compound	system	method	remark	result
clean W(110) surface	pentakis(dimethylamido)tantalum adsorbed on a full inhibitor layer of (dimethylamino)trimethylsilane (bound by SiMe3(NMe2) → SiC5H14N* + ½ H2; 2.0 per nm²), less one molecule per cell,, 1.48 nm² surface unit cell	transition-state theory on rev-vdW-DF2//r2SCAN+rVV10	not checked against measurements; its electronic state is in doubt; with estimated vibrations	kB T² d ln k_des/dT for molecular desorption at 250 °C 1.02 eV; common logarithm of k_des in s⁻¹ for the molecularly adsorbed species leaving intact at 150 °C 7.4; common logarithm of k_des in s⁻¹ for the molecularly adsorbed species leaving intact at 250 °C 9.8; common logarithm of k_des in s⁻¹ for the molecularly adsorbed species leaving intact at 350 °C 11.3
amorphous Si₃N₄, surface groups: 4.3 NH₂/nm² + 4.3 NH/nm²	pyrrole adsorbed, 1.16 nm² surface unit cell	transition-state theory on optB88-vdW//r2SCAN+rVV10	not checked against measurements; one patch of a glass that a learned potential made; the slab has a lower form	kB T² d ln k_des/dT for molecular desorption at 250 °C 0.71 eV; common logarithm of k_des in s⁻¹ for the molecularly adsorbed species leaving intact at 150 °C 7.7; common logarithm of k_des in s⁻¹ for the molecularly adsorbed species leaving intact at 250 °C 9.3; common logarithm of k_des in s⁻¹ for the molecularly adsorbed species leaving intact at 350 °C 10.4; common logarithm of k_des in s⁻¹ for the molecularly adsorbed species leaving intact at 450 °C 11.2
amorphous SiO₂ surface with an OH density of 4.1 nm⁻²	Mo(CO)6 adsorbed on a full inhibitor layer of methanesulfonic acid (bound by MeSO3H + OH* → CH3SO3* + H2O; 3.4 per nm²), less one molecule per cell,, 1.45 nm² surface unit cell	transition-state theory on r2SCAN+rVV10	not checked against measurements; one patch of a glass that a learned potential made; the slab has a lower form; with estimated vibrations	kB T² d ln k_des/dT for molecular desorption at 250 °C 0.77 eV; log10 of the pre-exponential factor for molecular desorption in s⁻¹ at 250 °C 16.4; common logarithm of k_des in s⁻¹ for the molecularly adsorbed species leaving intact at 150 °C 7.2; common logarithm of k_des in s⁻¹ for the molecularly adsorbed species leaving intact at 250 °C 9.0; common logarithm of k_des in s⁻¹ for the molecularly adsorbed species leaving intact at 350 °C 10.2
amorphous HfO2 with 6.7 OH per nm²	MoCl5 adsorbed on a full inhibitor layer of 3-hexyne (bound by hexyne + H* → C6H11*; 2.5 per nm²), less one molecule per cell,, 1.19 nm² cell	transition-state theory on HSE06-D3(BJ)//r2SCAN+rVV10	not checked against measurements; one patch of a glass that a learned potential made; with estimated vibrations	kB T² d ln k_des/dT for molecular desorption at 400 °C 2.11 eV; common logarithm of k_des in s⁻¹ for the molecularly adsorbed species leaving intact at 250 °C -1.6; common logarithm of k_des in s⁻¹ for the molecularly adsorbed species leaving intact at 400 °C 2.9; common logarithm of k_des in s⁻¹ for the molecularly adsorbed species leaving intact at 550 °C 5.8
bare Mo(110)	bis(ethylcyclopentadienyl)ruthenium adsorbed on a full inhibitor layer of pyridine (bound by pyridine → C5H4N* + ½ H2; 4.6 per nm²), less one molecule per cell,, 1.54 nm² cell	transition-state theory on rev-vdW-DF2//r2SCAN+rVV10	not checked against measurements; with estimated vibrations	kB T² d ln k_des/dT for molecular desorption at 250 °C 0.69 eV; common logarithm of k_des in s⁻¹ for the molecularly adsorbed species leaving intact at 150 °C 10.0; common logarithm of k_des in s⁻¹ for the molecularly adsorbed species leaving intact at 250 °C 11.6; common logarithm of k_des in s⁻¹ for the molecularly adsorbed species leaving intact at 350 °C 12.7
amorphous Al₂O₃ slab terminated by 7.2 F per nm²	HfCl4 adsorbed, 1.11 nm² surface unit cell	transition-state theory on rev-vdW-DF2//r2SCAN+rVV10	not checked against measurements; includes a rearrangement of the surface; one patch of a glass that a learned potential made; the slab has a lower form	kB T² d ln k_des/dT for molecular desorption at 250 °C 1.02 eV; common logarithm of k_des in s⁻¹ for the molecularly adsorbed species leaving intact at 150 °C 5.7; common logarithm of k_des in s⁻¹ for the molecularly adsorbed species leaving intact at 250 °C 8.1; common logarithm of k_des in s⁻¹ for the molecularly adsorbed species leaving intact at 350 °C 9.6; common logarithm of k_des in s⁻¹ for the molecularly adsorbed species leaving intact at 450 °C 10.7
bare Cu(111)	H2O adsorbed on a full inhibitor layer of ethanethiol (bound by EtSH → C2H5S* + ½ H2; 6.1 per nm²), 1.48 nm² cell	transition-state theory on r2SCAN+rVV10	this method missed its lab check on layers' densities and losses	kB T² d ln k_des/dT for molecular desorption at 250 °C 0.03 eV; log10 of the pre-exponential factor for molecular desorption in s⁻¹ at 250 °C 13.2; common logarithm of k_des in s⁻¹ for the molecularly adsorbed species leaving intact at 150 °C 12.8; common logarithm of k_des in s⁻¹ for the molecularly adsorbed species leaving intact at 250 °C 12.9; common logarithm of k_des in s⁻¹ for the molecularly adsorbed species leaving intact at 350 °C 12.9; common logarithm of k_des in s⁻¹ for the molecularly adsorbed species leaving intact at 450 °C 12.9
clean Ru(0001) surface	MoCl5 adsorbed on a full inhibitor layer of 3-hexyne (bound by hexyne → C6H9* + ½ H2; 3.2 per nm²), less one molecule per cell,, 1.57 nm² surface unit cell	transition-state theory on r2SCAN+rVV10	not checked against measurements; with estimated vibrations	kB T² d ln k_des/dT for molecular desorption at 400 °C 2.70 eV; log10 of the pre-exponential factor for molecular desorption in s⁻¹ at 400 °C 18.6; common logarithm of k_des in s⁻¹ for the molecularly adsorbed species leaving intact at 250 °C -7.4; common logarithm of k_des in s⁻¹ for the molecularly adsorbed species leaving intact at 400 °C -1.6; common logarithm of k_des in s⁻¹ for the molecularly adsorbed species leaving intact at 550 °C 2.1
OH-terminated disordered RuO₂ layer on Ru(0001) at 3.8 OH/nm², modelling native ruthenium oxide	MoOCl4 adsorbed, 1.57 nm² surface unit cell	transition-state theory on r2SCAN+rVV10	not checked against measurements; includes a rearrangement of the surface; its electronic state is in doubt; one patch of a glass that a learned potential made; with estimated vibrations	kB T² d ln k_des/dT for molecular desorption at 250 °C 2.59 eV; log10 of the pre-exponential factor for molecular desorption in s⁻¹ at 250 °C 18.4; common logarithm of k_des in s⁻¹ for the molecularly adsorbed species leaving intact at 150 °C -12.5; common logarithm of k_des in s⁻¹ for the molecularly adsorbed species leaving intact at 250 °C -6.5; common logarithm of k_des in s⁻¹ for the molecularly adsorbed species leaving intact at 350 °C -2.6; common logarithm of k_des in s⁻¹ for the molecularly adsorbed species leaving intact at 450 °C 0.3
amorphous Ta2O5 with 4.7 OH per nm²	MoF6 adsorbed, 1.27 nm² cell	transition-state theory on ωB97M-V//r2SCAN+rVV10	not checked against measurements; includes a surface proton's move; one patch of a glass that a learned potential made; the slab has a lower form	kB T² d ln k_des/dT for molecular desorption at 250 °C 1.43 eV; common logarithm of k_des in s⁻¹ for the molecularly adsorbed species leaving intact at 150 °C 0.9; common logarithm of k_des in s⁻¹ for the molecularly adsorbed species leaving intact at 250 °C 4.2; common logarithm of k_des in s⁻¹ for the molecularly adsorbed species leaving intact at 350 °C 6.4; common logarithm of k_des in s⁻¹ for the molecularly adsorbed species leaving intact at 450 °C 7.9
bare TiN(100) surface	tetrakis(dimethylamido)hafnium adsorbed on a full inhibitor layer of 3-hexyne (bound by hexyne → C6H9* + ½ H2; 2.8 per nm²), less one molecule per cell,, 1.78 nm² surface unit cell	transition-state theory on rev-vdW-DF2//r2SCAN+rVV10	not checked against measurements; its electronic state is in doubt; with estimated vibrations	kB T² d ln k_des/dT for molecular desorption at 250 °C 0.76 eV; common logarithm of k_des in s⁻¹ for the molecularly adsorbed species leaving intact at 150 °C 10.0; common logarithm of k_des in s⁻¹ for the molecularly adsorbed species leaving intact at 250 °C 11.8; common logarithm of k_des in s⁻¹ for the molecularly adsorbed species leaving intact at 350 °C 12.9
bare Si(100), with buckled dimers (p(2×2))	GeH4 adsorbed, 1.18 nm² cell	transition-state theory on rev-vdW-DF2//r2SCAN+rVV10	this method missed its lab check on desorption	kB T² d ln k_des/dT for molecular desorption at 250 °C 0.34 eV; common logarithm of k_des in s⁻¹ for the molecularly adsorbed species leaving intact at 150 °C 10.8; common logarithm of k_des in s⁻¹ for the molecularly adsorbed species leaving intact at 250 °C 11.6; common logarithm of k_des in s⁻¹ for the molecularly adsorbed species leaving intact at 350 °C 12.1; common logarithm of k_des in s⁻¹ for the molecularly adsorbed species leaving intact at 450 °C 12.4